Crystal & Space group & Case & Functional & net spin magnetisation per cell [Bohr magnetons] & Maximum atom-resolved spin moment [Bohr magnetons] & Magnitude of the largest atomic orbital magnetic moment [Bohr magnetons] \\
\hline
Na2Mn3Cl8 & R-3m & Se substituting for Cl (3-fold site), 1 in 16 & PBEsol+SOC & 29 & 4.440 & 0.028 \\